Simulation summary

MgGa2Se4 (R-3m, no. 166) | r²SCAN+rVV10 | energy per unit area required to peel a layer from the bulk: 15.6 meV Å⁻² | E_exf: 29 meV atom⁻¹ | ionization potential (IP) of the isolated layer: 5.28 eV | depth of the monolayer conduction band minimum below the vacuum level: 4.23 eV | layer thickness between outermost atomic planes: 9.60 angstrom
ZrSbSe4 (C2/m) | r²SCAN+rVV10 | energy per unit area required to peel a layer from the bulk: 17.3 meV Å⁻² | E_exf: 74 meV atom⁻¹ | exfoliation energy E_exf referenced to a more stable stacking sequence: 17.7 meV Å⁻² | Fermi-level DOS of the isolated layer: 0.37 per eV per atom | monolayer work function: 5.79 eV
TaTe2 (C2/m, no. 12) | r²SCAN+rVV10 | energy per unit area required to peel a layer from the bulk: 26.9 meV Å⁻² | E_exf: 106 meV atom⁻¹ | Fermi-level DOS of the isolated layer: 0.53 per eV per atom | monolayer work function: 4.91 eV | layer thickness between outermost atomic planes: 3.97 angstrom
RhTeCl (C2/m, no. 12) | r²SCAN+rVV10 | energy per unit area required to peel a layer from the bulk: 19.2 meV Å⁻² | E_exf: 78 meV atom⁻¹ | ionization potential (IP) of the isolated layer: 5.76 eV | depth of the monolayer conduction band minimum below the vacuum level: 4.37 eV
MoTe4Br (P-1) | r²SCAN+rVV10 | energy per unit area required to peel a layer from the bulk: 18.8 meV Å⁻² | E_exf: 87 meV atom⁻¹ | ionization potential (IP) of the isolated layer: 5.31 eV
ScPSe2S2 (P-1, no. 2) | r²SCAN+rVV10 | energy per unit area required to peel a layer from the bulk: 14.6 meV Å⁻² | E_exf: 51 meV atom⁻¹ | ionization potential (IP) of the isolated layer: 6.35 eV | depth of the monolayer conduction band minimum below the vacuum level: 4.55 eV
InTe (R-3m) | r²SCAN+rVV10 | energy per unit area required to peel a layer from the bulk: 14.8 meV Å⁻² | E_exf: 60 meV atom⁻¹ | ionization potential (IP) of the isolated layer: 5.68 eV
ZrTiGe2Te2 (P4mm) | r²SCAN+rVV10 | energy per unit area required to peel a layer from the bulk: 28.9 meV Å⁻² | E_exf: 66 meV atom⁻¹ | Fermi-level DOS of the isolated layer: 0.27 per eV per atom | monolayer band overlap: 0.67 eV | vacuum level shift ΔE_vac across the layer: 0.19 eV